Relaxed structures from a DFT study of the Pd vacancy on Si-terminated MnP-type PdSi(011)

They can include metastable forms and reference structures, such as a clean host or a free molecule. Learned potentials proposed many of the starting structures, and made any amorphous part.

A slab (Pd95Si112), relaxed in r2SCAN with the first 80 atoms held:
207
Lattice="11.1664 -14.0693 0 11.1664 14.0693 0 0 0 24" pbc="T T F"
Si 12.149 -9.402 6.5
Si 7.393 -5.885 6.5
Si 12.976 -5.885 6.5
Si 6.565 -2.368 6.5
Si 12.149 -2.368 6.5
Si 17.732 -2.368 6.5
Si 1.809 1.149 6.5
Si 7.393 1.149 6.5
Si 12.976 1.15 6.5
Si 18.559 1.15 6.5
Si 6.566 4.667 6.5
Si 12.149 4.667 6.5
Si 17.732 4.667 6.5
Si 7.393 8.184 6.5
Si 12.976 8.184 6.5
Si 12.149 11.701 6.5
Si 9.357 -11.302 7.569
Si 10.184 -7.784 7.569
Si 15.767 -7.784 7.569
Si 3.774 -4.267 7.569
Si 9.357 -4.267 7.569
Si 14.94 -4.267 7.569
Si 4.601 -0.75 7.569
Si 10.184 -0.75 7.569
Si 15.767 -0.75 7.569
Si 21.351 -0.75 7.569
Si 3.774 2.768 7.569
Si 9.357 2.768 7.569
Si 14.94 2.768 7.569
Si 10.184 6.285 7.569
Si 15.767 6.285 7.569
Si 9.357 9.802 7.569
Pd 11.183 -12.709 8.361
Pd 8.358 -9.191 8.361
Pd 13.942 -9.191 8.361
Pd 5.6 -5.674 8.361
Pd 11.183 -5.674 8.361
Pd 16.766 -5.674 8.361
Pd 2.775 -2.157 8.361
Pd 8.358 -2.157 8.361
Pd 13.942 -2.157 8.361
Pd 19.525 -2.157 8.361
Pd 5.6 1.361 8.361
Pd 11.183 1.361 8.361
Pd 16.766 1.361 8.361
Pd 8.358 4.878 8.361
Pd 13.941 4.878 8.361
Pd 11.183 8.395 8.361
Pd 11.15 -9.821 8.715
Pd 8.391 -6.303 8.715
Pd 13.975 -6.303 8.715
Pd 5.567 -2.786 8.715
Pd 11.15 -2.786 8.715
Pd 16.733 -2.786 8.715
Pd 2.808 0.731 8.715
Pd 8.391 0.731 8.715
Pd 13.974 0.731 8.715
Pd 19.558 0.731 8.715
Pd 5.567 4.248 8.715
Pd 11.15 4.248 8.715
Pd 16.733 4.248 8.715
Pd 8.391 7.766 8.715
Pd 13.974 7.766 8.715
Pd 11.15 11.283 8.715
Si 12.976 -11.228 9.507
Si 6.566 -7.71 9.507
Si 12.149 -7.71 9.507
Si 7.393 -4.193 9.507
Si 12.976 -4.193 9.507
Si 18.559 -4.193 9.507
Si 0.982 -0.676 9.507
Si 6.565 -0.676 9.507
Si 12.149 -0.676 9.507
Si 17.732 -0.676 9.507
Si 7.393 2.841 9.507
Si 12.976 2.841 9.507
Si 18.559 2.841 9.507
Si 6.566 6.359 9.507
Si 12.149 6.359 9.507
Si 12.976 9.876 9.507
Si 9.368 -9.739 10.591
Si 10.183 -6.22 10.583
Si 15.761 -6.216 10.583
Si 3.771 -2.684 10.596
Si 9.361 -2.696 10.58
Si 14.935 -2.696 10.581
Si 4.602 0.819 10.582
Si 10.187 0.831 10.578
Si 15.753 0.83 10.578
Si 21.346 0.822 10.58
Si 14.94 4.347 10.581
Si 3.784 4.353 10.579
Si 9.362 4.355 10.583
Si 10.186 7.863 10.583
Si 15.763 7.862 10.585
Si 9.355 11.38 10.584
Pd 11.193 -11.178 11.414
Pd 8.346 -7.639 11.369
Pd 13.927 -7.639 11.388
Pd 5.612 -4.116 11.379
Pd 11.197 -4.123 11.371
Pd 16.774 -4.119 11.369
Pd 2.763 -0.594 11.398
Pd 8.357 -0.593 11.36
Pd 13.914 -0.597 11.365
Pd 19.502 -0.597 11.387
Pd 5.621 2.923 11.365
Pd 11.193 2.928 11.376
Pd 16.772 2.927 11.374
Pd 8.349 6.447 11.384
Pd 13.931 6.439 11.378
Pd 11.2 9.955 11.376
Pd 2.831 2.307 11.645
Pd 11.136 -8.275 11.706
Pd 8.409 -4.742 11.697
Pd 13.989 -4.745 11.698
Pd 5.553 -1.223 11.687
Pd 11.132 -1.225 11.695
Pd 16.704 -1.229 11.687
Pd 8.415 2.303 11.697
Pd 13.98 2.298 11.698
Pd 19.563 2.289 11.676
Pd 5.554 5.816 11.707
Pd 11.137 5.825 11.711
Pd 16.719 5.811 11.702
Pd 8.413 9.337 11.703
Pd 13.988 9.331 11.696
Pd 11.119 12.828 11.661
Si 12.968 -9.685 12.485
Si 6.583 -6.152 12.476
Si 12.162 -6.158 12.478
Si 7.381 -2.621 12.47
Si 12.958 -2.634 12.474
Si 18.517 -2.646 12.475
Si 1 0.867 12.487
Si 6.59 0.882 12.455
Si 12.155 0.891 12.477
Si 17.707 0.891 12.452
Si 7.381 4.41 12.483
Si 12.96 4.408 12.481
Si 18.552 4.396 12.473
Si 6.583 7.928 12.482
Si 12.17 7.931 12.488
Si 12.965 11.463 12.506
Si 9.367 -1.213 13.649
Si 14.928 -1.217 13.65
Si 4.61 2.327 13.636
Si 9.379 -8.293 13.668
Si 14.952 -8.241 13.685
Si 4.598 -4.746 13.668
Si 10.177 -4.744 13.657
Si 15.755 -4.723 13.67
Si 3.722 -1.208 13.742
Si 20.518 -1.19 13.653
Si 10.172 2.322 13.664
Si 15.745 2.308 13.666
Si 14.952 5.82 13.671
Si 9.378 5.856 13.673
Si 10.175 9.413 13.669
Si 10.241 -11.924 13.792
Pd 2.751 0.923 14.194
Pd 19.416 0.878 14.227
Pd 11.236 -9.732 14.288
Pd 8.319 -6.167 14.283
Pd 13.885 -6.143 14.29
Pd 5.657 -2.619 14.262
Pd 11.227 -2.629 14.287
Pd 16.799 -2.615 14.294
Pd 8.306 0.894 14.277
Pd 13.877 0.892 14.29
Pd 5.659 4.421 14.311
Pd 11.23 4.439 14.303
Pd 16.822 4.395 14.278
Pd 13.893 7.918 14.319
Pd 8.321 7.957 14.297
Pd 11.238 11.56 14.29
Pd 8.381 -10.413 14.521
Pd 5.602 -6.866 14.543
Pd 11.165 -6.878 14.532
Pd 16.762 -6.836 14.543
Pd 2.847 -3.335 14.469
Pd 8.376 -3.342 14.525
Pd 13.94 -3.334 14.542
Pd 19.526 -3.304 14.545
Pd 5.589 0.185 14.505
Pd 11.16 0.189 14.538
Pd 16.713 0.194 14.524
Pd 8.373 3.718 14.545
Pd 13.944 3.703 14.546
Pd 13.976 -10.351 14.562
Pd 11.175 7.285 14.564
Si 0.31 0.045 14.664
Si 7.448 -8.288 15.315
Si 12.991 -8.261 15.334
Si 6.536 -4.732 15.303
Si 12.101 -4.741 15.338
Si 17.699 -4.709 15.343
Si 7.416 -1.216 15.313
Si 12.998 -1.213 15.326
Si 18.579 -1.182 15.331
Si 6.525 2.296 15.315
Si 12.102 2.311 15.341
Si 7.442 5.847 15.336
Si 13.004 5.833 15.327
Si 12.155 9.467 15.252
Si 12.214 -11.851 15.4
Si 17.689 2.296 15.36

A slab (Pd95Si112), relaxed in r2SCAN with the first 80 atoms held:
207
Lattice="11.1664 -14.0693 0 11.1664 14.0693 0 0 0 24" pbc="T T F"
Si 12.149 -9.402 6.5
Si 7.393 -5.885 6.5
Si 12.976 -5.885 6.5
Si 6.565 -2.368 6.5
Si 12.149 -2.368 6.5
Si 17.732 -2.368 6.5
Si 1.809 1.149 6.5
Si 7.393 1.149 6.5
Si 12.976 1.15 6.5
Si 18.559 1.15 6.5
Si 6.566 4.667 6.5
Si 12.149 4.667 6.5
Si 17.732 4.667 6.5
Si 7.393 8.184 6.5
Si 12.976 8.184 6.5
Si 12.149 11.701 6.5
Si 9.357 -11.302 7.569
Si 10.184 -7.784 7.569
Si 15.767 -7.784 7.569
Si 3.774 -4.267 7.569
Si 9.357 -4.267 7.569
Si 14.94 -4.267 7.569
Si 4.601 -0.75 7.569
Si 10.184 -0.75 7.569
Si 15.767 -0.75 7.569
Si 21.351 -0.75 7.569
Si 3.774 2.768 7.569
Si 9.357 2.768 7.569
Si 14.94 2.768 7.569
Si 10.184 6.285 7.569
Si 15.767 6.285 7.569
Si 9.357 9.802 7.569
Pd 11.183 -12.709 8.361
Pd 8.358 -9.191 8.361
Pd 13.942 -9.191 8.361
Pd 5.6 -5.674 8.361
Pd 11.183 -5.674 8.361
Pd 16.766 -5.674 8.361
Pd 2.775 -2.157 8.361
Pd 8.358 -2.157 8.361
Pd 13.942 -2.157 8.361
Pd 19.525 -2.157 8.361
Pd 5.6 1.361 8.361
Pd 11.183 1.361 8.361
Pd 16.766 1.361 8.361
Pd 8.358 4.878 8.361
Pd 13.941 4.878 8.361
Pd 11.183 8.395 8.361
Pd 11.15 -9.821 8.715
Pd 8.391 -6.303 8.715
Pd 13.975 -6.303 8.715
Pd 5.567 -2.786 8.715
Pd 11.15 -2.786 8.715
Pd 16.733 -2.786 8.715
Pd 2.808 0.731 8.715
Pd 8.391 0.731 8.715
Pd 13.974 0.731 8.715
Pd 19.558 0.731 8.715
Pd 5.567 4.248 8.715
Pd 11.15 4.248 8.715
Pd 16.733 4.248 8.715
Pd 8.391 7.766 8.715
Pd 13.974 7.766 8.715
Pd 11.15 11.283 8.715
Si 12.976 -11.228 9.507
Si 6.566 -7.71 9.507
Si 12.149 -7.71 9.507
Si 7.393 -4.193 9.507
Si 12.976 -4.193 9.507
Si 18.559 -4.193 9.507
Si 0.982 -0.676 9.507
Si 6.565 -0.676 9.507
Si 12.149 -0.676 9.507
Si 17.732 -0.676 9.507
Si 7.393 2.841 9.507
Si 12.976 2.841 9.507
Si 18.559 2.841 9.507
Si 6.566 6.359 9.507
Si 12.149 6.359 9.507
Si 12.976 9.876 9.507
Si 9.363 -9.732 10.586
Si 10.188 -6.217 10.582
Si 15.763 -6.217 10.58
Si 3.769 -2.714 10.556
Si 9.361 -2.702 10.585
Si 14.939 -2.692 10.577
Si 4.603 0.816 10.574
Si 10.173 0.824 10.579
Si 15.762 0.83 10.583
Si 21.346 0.83 10.579
Si 3.779 4.329 10.583
Si 9.361 4.338 10.584
Si 14.939 4.35 10.591
Si 10.196 7.884 10.603
Si 15.753 7.863 10.588
Si 9.36 11.364 10.583
Pd 5.626 -4.12 11.34
Pd 2.757 -0.589 11.295
Pd 11.2 -11.157 11.389
Pd 8.345 -7.636 11.373
Pd 13.928 -7.644 11.366
Pd 11.202 -4.118 11.381
Pd 16.767 -4.114 11.36
Pd 8.338 -0.608 11.36
Pd 13.926 -0.599 11.377
Pd 19.509 -0.602 11.351
Pd 5.613 2.902 11.373
Pd 11.19 2.913 11.375
Pd 16.778 2.92 11.384
Pd 8.35 6.432 11.367
Pd 13.922 6.45 11.394
Pd 11.198 9.972 11.419
Pd 11.134 -8.264 11.704
Pd 8.419 -4.752 11.692
Pd 13.985 -4.747 11.693
Pd 5.543 -1.248 11.694
Pd 11.138 -1.224 11.696
Pd 16.709 -1.223 11.694
Pd 2.827 2.284 11.718
Pd 8.399 2.284 11.704
Pd 13.989 2.297 11.706
Pd 19.575 2.289 11.703
Pd 5.55 5.805 11.699
Pd 11.138 5.814 11.69
Pd 16.718 5.811 11.702
Pd 8.409 9.325 11.689
Pd 11.14 12.852 11.652
Pd 13.984 9.387 11.75
Si 12.963 -9.671 12.486
Si 12.163 -6.156 12.476
Si 6.577 -6.138 12.476
Si 7.392 -2.641 12.47
Si 12.965 -2.634 12.477
Si 18.534 -2.641 12.456
Si 1.001 0.863 12.477
Si 6.573 0.863 12.516
Si 12.161 0.883 12.479
Si 17.752 0.881 12.479
Si 7.377 4.399 12.474
Si 12.956 4.403 12.478
Si 18.553 4.402 12.478
Si 6.583 7.926 12.468
Si 12.138 7.966 12.509
Si 12.968 11.43 12.65
Si 3.741 -1.314 13.466
Si 4.546 -4.711 13.605
Si 15.755 -4.737 13.646
Si 9.369 -1.22 13.624
Si 20.519 -1.186 13.615
Si 10.191 -11.777 13.695
Si 9.373 -8.252 13.673
Si 14.952 -8.255 13.655
Si 10.164 -4.734 13.668
Si 14.953 -1.212 13.664
Si 4.609 2.284 13.662
Si 10.169 2.283 13.664
Si 15.755 2.303 13.669
Si 9.351 5.797 13.654
Si 14.983 5.796 13.666
Si 10.249 9.325 13.804
Pd 13.924 7.841 14.136
Pd 11.143 11.457 14.198
Pd 11.249 -9.671 14.305
Pd 8.308 -6.143 14.288
Pd 13.893 -6.147 14.287
Pd 5.59 -2.632 14.312
Pd 11.232 -2.637 14.276
Pd 16.817 -2.636 14.274
Pd 2.784 0.841 14.272
Pd 8.297 0.871 14.3
Pd 13.89 0.893 14.292
Pd 19.482 0.891 14.311
Pd 5.649 4.395 14.299
Pd 11.226 4.373 14.299
Pd 16.831 4.398 14.292
Pd 8.3 7.928 14.265
Pd 11.195 -13.89 14.546
Pd 8.381 -10.37 14.541
Pd 13.975 -10.379 14.539
Pd 5.601 -6.854 14.534
Pd 11.174 -6.856 14.54
Pd 16.75 -6.859 14.524
Pd 8.348 -3.319 14.541
Pd 13.957 -3.337 14.538
Pd 19.525 -3.335 14.511
Pd 11.167 0.166 14.537
Pd 16.762 0.181 14.538
Pd 8.369 3.688 14.54
Pd 11.104 7.178 14.46
Pd 13.947 3.711 14.552
Pd 5.585 0.163 14.68
Si 1.867 -1.512 15.074
Si 12.96 5.894 15.228
Si 12.179 -11.818 15.29
Si 13.019 -8.252 15.333
Si 7.431 -8.247 15.342
Si 6.479 -4.719 15.285
Si 12.115 -4.734 15.324
Si 17.708 -4.739 15.314
Si 13.011 -1.22 15.332
Si 18.61 -1.231 15.317
Si 6.54 2.295 15.33
Si 12.109 2.287 15.331
Si 17.702 2.304 15.338
Si 7.435 5.827 15.32
Si 7.545 -1.205 15.434
Si 4.05 -1.318 15.907

A slab (Pd95Si112), relaxed in r2SCAN with the first 80 atoms held:
207
Lattice="11.1664 -14.0693 0 11.1664 14.0693 0 0 0 24" pbc="T T F"
Si 12.149 -9.402 6.5
Si 7.393 -5.885 6.5
Si 12.976 -5.885 6.5
Si 6.565 -2.368 6.5
Si 12.149 -2.368 6.5
Si 17.732 -2.368 6.5
Si 1.809 1.149 6.5
Si 7.393 1.149 6.5
Si 12.976 1.15 6.5
Si 18.559 1.15 6.5
Si 6.566 4.667 6.5
Si 12.149 4.667 6.5
Si 17.732 4.667 6.5
Si 7.393 8.184 6.5
Si 12.976 8.184 6.5
Si 12.149 11.701 6.5
Si 9.357 -11.302 7.569
Si 10.184 -7.784 7.569
Si 15.767 -7.784 7.569
Si 3.774 -4.267 7.569
Si 9.357 -4.267 7.569
Si 14.94 -4.267 7.569
Si 4.601 -0.75 7.569
Si 10.184 -0.75 7.569
Si 15.767 -0.75 7.569
Si 21.351 -0.75 7.569
Si 3.774 2.768 7.569
Si 9.357 2.768 7.569
Si 14.94 2.768 7.569
Si 10.184 6.285 7.569
Si 15.767 6.285 7.569
Si 9.357 9.802 7.569
Pd 11.183 -12.709 8.361
Pd 8.358 -9.191 8.361
Pd 13.942 -9.191 8.361
Pd 5.6 -5.674 8.361
Pd 11.183 -5.674 8.361
Pd 16.766 -5.674 8.361
Pd 2.775 -2.157 8.361
Pd 8.358 -2.157 8.361
Pd 13.942 -2.157 8.361
Pd 19.525 -2.157 8.361
Pd 5.6 1.361 8.361
Pd 11.183 1.361 8.361
Pd 16.766 1.361 8.361
Pd 8.358 4.878 8.361
Pd 13.941 4.878 8.361
Pd 11.183 8.395 8.361
Pd 11.15 -9.821 8.715
Pd 8.391 -6.303 8.715
Pd 13.975 -6.303 8.715
Pd 5.567 -2.786 8.715
Pd 11.15 -2.786 8.715
Pd 16.733 -2.786 8.715
Pd 2.808 0.731 8.715
Pd 8.391 0.731 8.715
Pd 13.974 0.731 8.715
Pd 19.558 0.731 8.715
Pd 5.567 4.248 8.715
Pd 11.15 4.248 8.715
Pd 16.733 4.248 8.715
Pd 8.391 7.766 8.715
Pd 13.974 7.766 8.715
Pd 11.15 11.283 8.715
Si 12.976 -11.228 9.507
Si 6.566 -7.71 9.507
Si 12.149 -7.71 9.507
Si 7.393 -4.193 9.507
Si 12.976 -4.193 9.507
Si 18.559 -4.193 9.507
Si 0.982 -0.676 9.507
Si 6.565 -0.676 9.507
Si 12.149 -0.676 9.507
Si 17.732 -0.676 9.507
Si 7.393 2.841 9.507
Si 12.976 2.841 9.507
Si 18.559 2.841 9.507
Si 6.566 6.359 9.507
Si 12.149 6.359 9.507
Si 12.976 9.876 9.507
Si 9.361 -9.728 10.58
Si 10.177 -6.202 10.578
Si 15.768 -6.206 10.584
Si 3.77 -2.68 10.587
Si 9.363 -2.697 10.579
Si 14.943 -2.7 10.581
Si 4.588 0.815 10.58
Si 10.188 0.823 10.579
Si 15.759 0.823 10.581
Si 21.368 0.837 10.596
Si 3.776 4.341 10.58
Si 9.364 4.345 10.579
Si 14.937 4.346 10.58
Si 10.181 7.867 10.583
Si 15.761 7.864 10.579
Si 9.373 11.4 10.59
Pd 11.202 -11.127 11.36
Pd 8.341 -7.631 11.369
Pd 13.934 -7.631 11.382
Pd 5.608 -4.115 11.38
Pd 11.2 -4.113 11.372
Pd 16.784 -4.114 11.39
Pd 2.75 -0.6 11.387
Pd 8.354 -0.602 11.366
Pd 13.921 -0.604 11.368
Pd 19.513 -0.585 11.364
Pd 5.61 2.913 11.353
Pd 11.197 2.92 11.374
Pd 16.774 2.927 11.368
Pd 8.346 6.436 11.374
Pd 13.926 6.441 11.376
Pd 11.201 9.974 11.372
Pd 11.134 -8.242 11.678
Pd 8.406 -4.741 11.702
Pd 13.994 -4.744 11.708
Pd 5.553 -1.229 11.701
Pd 11.135 -1.226 11.699
Pd 16.713 -1.232 11.69
Pd 2.803 2.283 11.686
Pd 8.419 2.292 11.692
Pd 13.984 2.293 11.698
Pd 19.573 2.298 11.682
Pd 5.553 5.806 11.698
Pd 11.134 5.815 11.7
Pd 16.711 5.813 11.695
Pd 8.412 9.334 11.697
Pd 13.99 9.331 11.698
Pd 11.136 12.906 11.776
Si 17.723 0.89 12.447
Si 12.961 -9.668 12.45
Si 6.578 -6.149 12.478
Si 12.16 -6.145 12.477
Si 7.38 -2.632 12.482
Si 12.963 -2.632 12.485
Si 18.569 -2.614 12.475
Si 6.599 0.882 12.457
Si 12.161 0.885 12.478
Si 7.375 4.395 12.475
Si 12.96 4.405 12.476
Si 18.541 4.403 12.461
Si 6.584 7.919 12.473
Si 12.16 7.929 12.477
Si 12.96 11.448 12.462
Si 0.913 0.952 12.645
Si 9.354 -8.262 13.649
Si 4.632 2.306 13.624
Si 14.956 -8.263 13.665
Si 4.591 -4.734 13.67
Si 10.171 -4.733 13.659
Si 15.754 -4.738 13.674
Si 3.814 -1.244 13.651
Si 9.367 -1.217 13.658
Si 14.944 -1.227 13.654
Si 20.596 -1.154 13.673
Si 10.172 2.304 13.662
Si 15.751 2.302 13.654
Si 9.363 5.818 13.66
Si 14.949 5.823 13.662
Si 10.177 9.338 13.659
Si 10.191 -11.899 13.768
Pd 11.212 -9.671 14.2
Pd 2.767 0.849 14.238
Pd 19.424 0.872 14.249
Pd 8.31 -6.154 14.292
Pd 13.886 -6.169 14.3
Pd 5.659 -2.637 14.309
Pd 11.23 -2.631 14.296
Pd 16.826 -2.632 14.278
Pd 8.312 0.888 14.286
Pd 13.891 0.884 14.29
Pd 5.648 4.403 14.302
Pd 11.23 4.405 14.29
Pd 16.816 4.401 14.275
Pd 8.311 7.926 14.291
Pd 13.892 7.926 14.292
Pd 11.238 11.475 14.284
Pd 8.367 -10.396 14.503
Pd 13.95 -10.415 14.502
Pd 5.595 -6.859 14.54
Pd 11.16 -6.856 14.534
Pd 16.759 -6.855 14.537
Pd 2.776 -3.332 14.524
Pd 8.373 -3.337 14.544
Pd 13.949 -3.349 14.548
Pd 19.554 -3.322 14.533
Pd 5.607 0.184 14.517
Pd 11.17 0.178 14.539
Pd 16.734 0.186 14.516
Pd 8.364 3.7 14.54
Pd 13.953 3.698 14.536
Pd 11.169 7.21 14.536
Si 12.113 -11.965 15.147
Si 1.725 -1.126 15.124
Si 7.439 -8.278 15.331
Si 12.968 -8.323 15.258
Si 6.536 -4.744 15.336
Si 12.103 -4.742 15.334
Si 17.711 -4.725 15.318
Si 7.439 -1.211 15.346
Si 13.011 -1.221 15.331
Si 18.62 -1.195 15.291
Si 6.53 2.294 15.347
Si 12.114 2.299 15.328
Si 17.673 2.307 15.343
Si 7.431 5.819 15.339
Si 13.01 5.818 15.332
Si 12.101 9.329 15.325

A slab (Pd95Si112), relaxed in r2SCAN with the first 80 atoms held:
207
Lattice="11.1664 -14.0693 0 11.1664 14.0693 0 0 0 24" pbc="T T F"
Si 12.149 -9.402 6.5
Si 7.393 -5.885 6.5
Si 12.976 -5.885 6.5
Si 6.565 -2.368 6.5
Si 12.149 -2.368 6.5
Si 17.732 -2.368 6.5
Si 1.809 1.149 6.5
Si 7.393 1.149 6.5
Si 12.976 1.15 6.5
Si 18.559 1.15 6.5
Si 6.566 4.667 6.5
Si 12.149 4.667 6.5
Si 17.732 4.667 6.5
Si 7.393 8.184 6.5
Si 12.976 8.184 6.5
Si 12.149 11.701 6.5
Si 9.357 -11.302 7.569
Si 10.184 -7.784 7.569
Si 15.767 -7.784 7.569
Si 3.774 -4.267 7.569
Si 9.357 -4.267 7.569
Si 14.94 -4.267 7.569
Si 4.601 -0.75 7.569
Si 10.184 -0.75 7.569
Si 15.767 -0.75 7.569
Si 21.351 -0.75 7.569
Si 3.774 2.768 7.569
Si 9.357 2.768 7.569
Si 14.94 2.768 7.569
Si 10.184 6.285 7.569
Si 15.767 6.285 7.569
Si 9.357 9.802 7.569
Pd 11.183 -12.709 8.361
Pd 8.358 -9.191 8.361
Pd 13.942 -9.191 8.361
Pd 5.6 -5.674 8.361
Pd 11.183 -5.674 8.361
Pd 16.766 -5.674 8.361
Pd 2.775 -2.157 8.361
Pd 8.358 -2.157 8.361
Pd 13.942 -2.157 8.361
Pd 19.525 -2.157 8.361
Pd 5.6 1.361 8.361
Pd 11.183 1.361 8.361
Pd 16.766 1.361 8.361
Pd 8.358 4.878 8.361
Pd 13.941 4.878 8.361
Pd 11.183 8.395 8.361
Pd 11.15 -9.821 8.715
Pd 8.391 -6.303 8.715
Pd 13.975 -6.303 8.715
Pd 5.567 -2.786 8.715
Pd 11.15 -2.786 8.715
Pd 16.733 -2.786 8.715
Pd 2.808 0.731 8.715
Pd 8.391 0.731 8.715
Pd 13.974 0.731 8.715
Pd 19.558 0.731 8.715
Pd 5.567 4.248 8.715
Pd 11.15 4.248 8.715
Pd 16.733 4.248 8.715
Pd 8.391 7.766 8.715
Pd 13.974 7.766 8.715
Pd 11.15 11.283 8.715
Si 12.976 -11.228 9.507
Si 6.566 -7.71 9.507
Si 12.149 -7.71 9.507
Si 7.393 -4.193 9.507
Si 12.976 -4.193 9.507
Si 18.559 -4.193 9.507
Si 0.982 -0.676 9.507
Si 6.565 -0.676 9.507
Si 12.149 -0.676 9.507
Si 17.732 -0.676 9.507
Si 7.393 2.841 9.507
Si 12.976 2.841 9.507
Si 18.559 2.841 9.507
Si 6.566 6.359 9.507
Si 12.149 6.359 9.507
Si 12.976 9.876 9.507
Si 9.365 -9.739 10.585
Si 10.183 -6.215 10.58
Si 15.76 -6.21 10.584
Si 3.813 -2.69 10.556
Si 9.366 -2.689 10.577
Si 14.934 -2.689 10.579
Si 4.61 0.839 10.581
Si 10.181 0.837 10.581
Si 15.762 0.833 10.581
Si 21.359 0.805 10.584
Si 3.776 4.34 10.587
Si 14.943 4.35 10.589
Si 9.366 4.362 10.589
Si 10.181 7.862 10.58
Si 15.774 7.861 10.591
Si 9.35 11.372 10.564
Pd 2.767 -0.588 11.336
Pd 19.501 -0.603 11.329
Pd 11.199 -11.171 11.38
Pd 8.35 -7.638 11.372
Pd 13.925 -7.639 11.38
Pd 5.632 -4.108 11.384
Pd 11.196 -4.116 11.367
Pd 16.768 -4.109 11.365
Pd 8.352 -0.594 11.37
Pd 13.923 -0.591 11.369
Pd 5.614 2.927 11.388
Pd 11.195 2.933 11.378
Pd 16.782 2.919 11.388
Pd 13.929 6.44 11.398
Pd 8.346 6.455 11.386
Pd 11.179 9.957 11.359
Pd 11.135 -8.268 11.703
Pd 8.418 -4.74 11.692
Pd 13.985 -4.744 11.699
Pd 5.565 -1.21 11.702
Pd 11.132 -1.217 11.697
Pd 16.707 -1.212 11.698
Pd 2.831 2.29 11.714
Pd 8.409 2.307 11.701
Pd 13.991 2.3 11.704
Pd 19.576 2.281 11.708
Pd 5.55 5.821 11.702
Pd 11.136 5.843 11.714
Pd 16.722 5.808 11.702
Pd 14 9.323 11.691
Pd 8.412 9.356 11.701
Pd 11.109 12.807 11.771
Si 13.024 11.433 12.295
Si 12.96 -9.674 12.486
Si 12.162 -6.152 12.48
Si 6.585 -6.144 12.478
Si 7.397 -2.624 12.479
Si 12.957 -2.629 12.466
Si 18.519 -2.634 12.462
Si 1.022 0.874 12.507
Si 6.591 0.893 12.479
Si 12.161 0.894 12.478
Si 17.754 0.883 12.494
Si 7.38 4.416 12.483
Si 12.955 4.408 12.479
Si 18.553 4.401 12.479
Si 6.584 7.941 12.474
Si 12.152 7.985 12.524
Si 3.791 -1.175 13.649
Si 20.44 -1.18 13.605
Si 10.187 -11.804 13.684
Si 9.371 -8.258 13.665
Si 14.948 -8.25 13.671
Si 4.59 -4.718 13.677
Si 10.181 -4.731 13.653
Si 15.753 -4.725 13.655
Si 9.367 -1.206 13.667
Si 14.94 -1.193 13.653
Si 4.583 2.304 13.684
Si 10.177 2.314 13.67
Si 15.748 2.319 13.676
Si 9.356 5.843 13.674
Si 14.978 5.823 13.669
Si 10.274 9.437 13.773
Pd 13.913 7.894 14.194
Si 11.368 11.572 14.224
Pd 11.23 -9.68 14.3
Pd 8.322 -6.146 14.283
Pd 13.89 -6.144 14.292
Pd 5.667 -2.61 14.262
Pd 11.236 -2.623 14.287
Pd 16.783 -2.618 14.288
Pd 2.725 0.877 14.339
Pd 8.318 0.9 14.295
Pd 13.886 0.909 14.302
Pd 19.48 0.894 14.344
Pd 5.649 4.413 14.294
Pd 11.226 4.422 14.305
Pd 16.825 4.408 14.295
Pd 8.308 7.972 14.284
Pd 2.733 -3.239 14.37
Pd 11.175 -14.025 14.524
Pd 8.377 -10.374 14.539
Pd 5.612 -6.851 14.546
Pd 11.17 -6.856 14.543
Pd 16.756 -6.837 14.528
Pd 8.389 -3.332 14.542
Pd 13.945 -3.326 14.529
Pd 19.514 -3.31 14.504
Pd 5.603 0.194 14.541
Pd 11.174 0.188 14.541
Pd 16.747 0.191 14.547
Pd 8.37 3.715 14.548
Pd 11.098 7.266 14.48
Pd 13.947 -10.374 14.556
Pd 13.942 3.734 14.557
Si 12.95 5.931 15.211
Si 12.107 -11.844 15.321
Si 13.001 -8.259 15.328
Si 7.442 -8.25 15.348
Si 6.533 -4.722 15.308
Si 12.11 -4.729 15.329
Si 17.691 -4.712 15.341
Si 7.428 -1.214 15.341
Si 13.01 -1.208 15.335
Si 6.539 2.311 15.336
Si 12.106 2.316 15.334
Si 17.689 2.311 15.342
Si 7.44 5.854 15.319
Si 18.563 -1.229 15.382
Si 1.999 -1.244 15.583
